DFT results

Li-Si co-doped wurtzite AlN with 8.33% Li and 16.7% Si on the cation sites, zero stress, single Al36Si8Li4N48 SQS, homogeneous polarization switching via the nonpolar h-BN-like phase | r2SCAN (remark: the same calculation in r2SCAN+rVV10 missed its lab check; real films switch at far lower fields) | ideal coercive field from the steepest point of the switching energy profile, forward: 36.3 MV/cm | intrinsic coercive field from the maximum slope of the switching path, backward: 35.5 MV/cm
polar orthorhombic (Pca21) Hf0.5Zr0.5O2, Hf16Zr16O64 SQS (one configuration), (101) film strained biaxially by -3%, collective polarization reversal, anions crossing the cation planes, Pbcm-mediated | r²SCAN+rVV10 (remark: this method missed its lab check; real films switch at far lower fields) | ideal coercive field from the steepest point of the switching energy profile, forward: 12.6 MV/cm | intrinsic coercive field from the maximum slope of the switching path, backward: 12.7 MV/cm